compound & system & method & remark & segregation energy from a substitutional site in bulk RhAl (negative if bound) [eV] \\
\hline
substitutional S on the Rh site at the Σ3 (112)[1-10] symmetric tilt grain boundary of CsCl-type RhAl & substituting on the most open Rh site, one solute atom per 0.87 nm² & r2SCAN meta-GGA & not checked against measurements & -0.92 \\